pyrophanite (MnTiO3) in R-3, +1% uniaxial strain along [0001] / rigid-ion Morse (force field) / total energy per atom referenced to zero strain 0.705 meV/atom / uniaxial stress σ (positive in tension) 2.032 GPa
orthorhombic PbMg₂SeTe₂ in Imm2, No. 44, -1% strain applied along the [010] axis / BLYP+D3 / total energy per atom referenced to zero strain 0.136 meV/atom / uniaxial stress σ (positive in tension) -0.116 GPa
SnCd2Se3 in I4/mmm, +1.2% biaxial strain in the (100) plane / PET-OMAD-S (machine-learned potential) / total energy per atom referenced to zero strain 2.031 meV/atom / average of the two in-plane principal stresses (tension taken as positive) 1.148 GPa
rhombohedral HgZnSSe in R3m, No. 160, biaxially strained by +1.5% in the (0001) plane / PET-OMat-S (machine-learned potential) / total energy per atom referenced to zero strain 3.429 meV/atom / average of the two in-plane principal stresses (tension taken as positive) 1.392 GPa